First-principles data

## orthorhombic MnRh3Al4 (Pmmm)
r²SCAN results
volume: 13.4 Å³ per atom

## Na2Cu2F7 (Imma)
r²SCAN results
volume: 12.1 Å³ per atom